DFT results

We ran EAM (force field) on Fe$_3$PtNi$_2$ (Cmmm) and found that its G$_{Hill}$ is 45.38 GPa, its Hill Young's modulus E$_H$ is 124.3 GPa, its Voigt-Reuss-Hill Poisson ratio ν$_{VRH}$ is 0.370, its v$_L$ (polycrystal) is 4.372 km/s, its polycrystalline shear wave velocity is 1.986 km/s and its θ$_D$^el is 294.9 K.
We ran PET-OMAD-S (machine-learned potential) on Al$_3$Ga$_3$P$_4$As$_2$ (P3m1) and found that its G$_{Hill}$ is 41.44 GPa, its Hill Young's modulus E$_H$ is 105.2 GPa, its elastic constant C$_{11}$ is 139.3 GPa, its elastic constant C$_{12}$ is 48.83 GPa, its elastic constant C$_{13}$ is 39.11 GPa and its elastic constant C$_{33}$ is 149.6 GPa.
When Cs$_2$AuBr (R$\bar{3}$m) is calculated with vdW-DF2, the G$_{Hill}$ is 5.08 GPa, the Hill Young's modulus E$_H$ is 13.22 GPa, the elastic constant C$_{11}$ is 17.64 GPa, the elastic constant C$_{12}$ is 5.93 GPa and the elastic constant C$_{13}$ is 9.42 GPa.
When Sc$_2$AlF$_9$ (P$\bar{3}$m1) is calculated with GGA-PBEsol, the G$_{Hill}$ is 49.96 GPa, the Hill Young's modulus E$_H$ is 129.4 GPa, the highest Γ-point phonon frequency of the simulation cell is 686.1 cm^-1, the ΔE$_{mix}$ vs. Pm$\bar{3}$m AlF$_3$ and Pm$\bar{3}$m ScF$_3$ is -2.003 meV/atom, the Voigt-Reuss-Hill Poisson ratio ν$_{VRH}$ is 0.295 and the v$_L$ (polycrystal) is 7.941 km/s.
When ordered Rb$_{0.5}$K$_{0.5}$CuSe (P$\bar{3}$m1) is calculated with PET-OMat-S+D3(BJ) (machine-learned potential), the G$_{Hill}$ is 26.28 GPa, the Hill Young's modulus E$_H$ is 64.99 GPa, the elastic constant C$_{11}$ is 103.4 GPa, the elastic constant C$_{12}$ is 34.62 GPa, the elastic constant C$_{13}$ is 16.31 GPa and the elastic constant C$_{33}$ is 53.96 GPa.
When BiSbS2Te (P2/m) is calculated with PET-OMAD-S+D3(BJ) (machine-learned potential), the G$_{Hill}$ is 22.59 GPa, the Hill Young's modulus E$_H$ is 58.14 GPa, the highest Γ-point phonon frequency of the simulation cell is 258.0 cm^-1 and the Voigt-Reuss-Hill Poisson ratio ν$_{VRH}$ is 0.287.
We ran r2SCAN meta-GGA on CaLaRhPt (Amm2) and found that its G$_{Hill}$ is 26.61 GPa, its Hill Young's modulus E$_H$ is 71.44 GPa, its Voigt-Reuss-Hill Poisson ratio ν$_{VRH}$ is 0.342, its v$_L$ (polycrystal) is 3.612 km/s, its polycrystalline shear wave velocity is 1.768 km/s and its θ$_D$^el is 207.1 K.
When NaLiAg2HfS4 (P-42m) is calculated with vdW-DF3-opt1, the G$_{Hill}$ is 8.63 GPa, the Hill Young's modulus E$_H$ is 23.75 GPa, the ΔE$_{mix}$ vs. P$\bar{4}$3m NaAg$_3$HfS$_4$ and P$\bar{4}$3m NaLi$_3$HfS$_4$ is -6.562 meV/atom, the Voigt-Reuss-Hill Poisson ratio ν$_{VRH}$ is 0.377, the v$_L$ (polycrystal) is 3.200 km/s and the polycrystalline shear wave velocity is 1.424 km/s.
We ran MACE-MPA-0 (machine-learned potential) on MgAg$_2$GeS$_4$ (I$\bar{4}$) and found that its G$_{Hill}$ is 14.36 GPa, its Hill Young's modulus E$_H$ is 39.46 GPa, its elastic constant C$_{11}$ is 63.80 GPa, its elastic constant C$_{12}$ is 48.48 GPa, its elastic constant C$_{13}$ is 46.04 GPa and its elastic constant C$_{33}$ is 60.99 GPa.
We ran MACE-MPA-0 (machine-learned potential) on HfMoInN (P$\bar{3}$m1) and found that its G$_{Hill}$ is 62.24 GPa, its Hill Young's modulus E$_H$ is 161.4 GPa, its elastic constant C$_{11}$ is 207.1 GPa, its elastic constant C$_{12}$ is 80.32 GPa, its elastic constant C$_{13}$ is 96.83 GPa and its elastic constant C$_{33}$ is 234.7 GPa.
We ran PET-OMat-S (machine-learned potential) on Zr$_4$PtGa (I422) and found that its G$_{Hill}$ is 27.23 GPa, its Hill Young's modulus E$_H$ is 75.42 GPa, its elastic constant C$_{11}$ is 149.3 GPa, its elastic constant C$_{12}$ is 99.32 GPa, its elastic constant C$_{13}$ is 84.85 GPa and its elastic constant C$_{33}$ is 147.5 GPa.
We ran SevenNet-l3i5 (machine-learned potential) on LuRu$_2$ (Fd$\bar{3}$m) and found that its G$_{Hill}$ is 30.51 GPa, its Hill Young's modulus E$_H$ is 86.35 GPa, its elastic constant C$_{11}$ is 189.2 GPa, its elastic constant C$_{12}$ is 159.9 GPa, its elastic constant C$_{44}$ is 49.67 GPa and its Voigt-Reuss-Hill Poisson ratio ν$_{VRH}$ is 0.415.
We ran PET-OMAD-S (machine-learned potential) on ordered Mg$_{0.5}$Cd$_{0.5}$SiSbAs (C2) and found that its G$_{Hill}$ is 22.35 GPa, its Hill Young's modulus E$_H$ is 58.81 GPa, its highest Γ-point phonon frequency of the simulation cell is 357.1 cm^-1, its ΔE$_{mix}$ vs. I$\bar{4}$ MgCdSi$_2$As$_4$ and I$\bar{4}$ MgCdSi$_2$Sb$_4$ is 19.18 meV/atom, its Voigt-Reuss-Hill Poisson ratio ν$_{VRH}$ is 0.316 and its v$_L$ (polycrystal) is 4.250 km/s.
When ordered AlP$_{0.75}$As$_{0.25}$ (Pmm2) is calculated with GFN1-xTB (tight binding), the G$_{Hill}$ is 35.88 GPa, the Hill Young's modulus E$_H$ is 91.89 GPa, the Voigt-Reuss-Hill Poisson ratio ν$_{VRH}$ is 0.280, the Vickers hardness H$_V$ from an empirical formula is 5.419 GPa, the v$_L$ (polycrystal) is 6.636 km/s and the polycrystalline shear wave velocity is 3.666 km/s.
When La4N2Te3 (C2/c) is calculated with PET-OMAD-S (machine-learned potential), the G$_{Hill}$ is 19.71 GPa, the Hill Young's modulus E$_H$ is 51.54 GPa, the Voigt-Reuss-Hill Poisson ratio ν$_{VRH}$ is 0.307, the v$_L$ (polycrystal) is 3.349 km/s, the polycrystalline shear wave velocity is 1.766 km/s and the θ$_D$^el is 193.1 K.
We ran PBEsol+D3(BJ) on I$_4$BrCl (P1) and found that its G$_{Hill}$ is 7.54 GPa, its Hill Young's modulus E$_H$ is 19.45 GPa, its highest Γ-point phonon frequency of the simulation cell is 295.2 cm^-1 and its Voigt-Reuss-Hill Poisson ratio ν$_{VRH}$ is 0.290.